Computed values

Compound & Space group & Method & Remark & Bulk over shear modulus & Longitudinal sound speed [km/s] & Transverse sound speed [km/s] & Mean sound speed [km/s] & Debye temperature [K] & Minimum lattice thermal conductivity [W/(m K)] \\
\hline
Mg5MnS6 & C2/m & r²SCAN & - & 1.45 & 7.30 & 4.38 & 4.84 & 554 & 1.3 \\
MnTlCl$_3$ & #62 & r²SCAN+U+rVV10 & - & 2.29 & 3.12 & 1.64 & 1.84 & 188 & 0.42 \\
Sr$_2$BaF$_8$ & #71 & r²SCAN & metallic, and in good metals electrons carry most of the heat & 2.46 & 4.56 & 2.34 & 2.62 & 318 & 0.85 \\
CuYCaS$_3$ & #62 & r²SCAN & - & 1.82 & 5.33 & 3.00 & 3.34 & 362 & 0.84 \\
Sr3Ag2Si4 & C2/m & r²SCAN & metallic, and in good metals electrons carry most of the heat & 1.61 & 4.93 & 2.87 & 3.19 & 327 & 0.71 \\
Mo$_6$ScS$_8$ & #148 & r²SCAN & metallic, and in good metals electrons carry most of the heat & 2.47 & 5.20 & 2.67 & 2.99 & 341 & 0.86 \\
BaRhZnIn & R3m & r²SCAN & metallic, and in good metals electrons carry most of the heat & 3.47 & 3.28 & 1.50 & 1.69 & 169 & 0.40 \\
C₁₆H₁₅AgN₄O₃S & P1̄, #2 & r²SCAN+rVV10 & - & 2.61 & 3.14 & 1.58 & 1.77 & 241 & 0.73 \\